First-principles data

* low-density a-InGaZnO4 (ρ = 5.24 g/cm³), Ga atom (bonded to 4 O; 3.35 Å from the defect) at an O vacancy holding two H (charge 0; as two H on metals; the missing O was bonded to 2 In and 2 Zn; nearest metals Zn at 2.1 Å, In at 2.2 Å, Zn at 2.6 Å, In at 3.2 Å and Ga at 3.4 Å): r²SCAN (remark: such values missed their lab check; a learned potential made the glass; includes a lasting rearrangement of the glass) quadrupole coupling C_Q of ⁷¹Ga -14.9 MHz, field-gradient asymmetry η 0.37